- α-cristobalite SiO2(101) with 4.9 single silanols per nm², reaction O-Mn(C5H5)* + HCOOH → O-Mn(O2CH)* + CpH (co-reactant's ligand exchange; following O-H* + MnCp2 → O-Mn(C5H5)* + CpH; the grafted Mn is bonded to one O and one OH of the surface), 1.63 nm² cell: HSE06-D3(BJ)//r2SCAN+rVV10 (remark: r2SCAN+rVV10 missed its lab check on barriers; the reference surface isn't in its lowest form; the reference surface relaxed to a lower form; the surface rearranged as it relaxed) activation energy with respect to the adsorbed reactant 0.47 eV, transition-state energy relative to the separated reactants -0.50 eV, reverse barrier from the adsorbed products 0.60 eV, overall reaction barrier, maximum energy rise from any state to a subsequent state, including product desorption 0.65 eV